amorphous SiO2 slab with an areal density of 4.1 OH per nm², etch step (*O)Si(OH)3 + H2O(g) → *OH + Si(OH)4(g) (H2O breaking the last Si-O back bond, with a neighbouring group of the surface as the proton's relay; once the site has reacted with 1 H2O), at a site where one Si atom starts bonded to O at 1.61, O at 1.62, O at 1.63, O at 1.64 Å, 1.45 nm² cell
functional: r2SCAN+rVV10
remark: one patch of a glass that a learned potential made; one site of one small amorphous model; the surface is metastable, as it has a lower form
length of the new O-H bond in the product (shorter of two): 0.96 Å
length of the new O-H bond in the product (longer of two): 0.97 Å